Task: estimate the HSE06 result for MgCd₃SeS₃ (space group Amm2).
Answer: volume per atom 25.6 Å³/atom

Q: What does PET-MAD-S 1.6 (machine-learned potential) give for MgHg₂Zn₂Se₅ (space group I4̄m2)?
A: The volume per atom is 26.1 Å³/atom.

Task: estimate the SevenNet-l3i5 (machine-learned potential) result for BaSrCuZn (space group R3m).
Answer: volume per atom 37.2 Å³/atom

Task: estimate the r2SCAN+D3(BJ)-ATM result for Ca₆AgAuIn₄ (space group I4/mmm).
Answer: volume per atom 26.4 Å³/atom

Q: What does r2SCAN give for TaRhIr2 (space group P4/mmm)?
A: The volume per atom is 14.7 Å³/atom.

Task: estimate the HSE06 result for CaSn₂As (space group P4/mmm).
Answer: volume per atom 24.9 Å³/atom

Q: What does PET-OMAD-S (machine-learned potential) give for HfAu₂Al (space group Fm3̄m)?
A: The volume per atom is 17.5 Å³/atom.

Q: What does HISS give for Ba₂Pd₂SiGe₅ (space group Amm2)?
A: The volume per atom is 21.1 Å³/atom.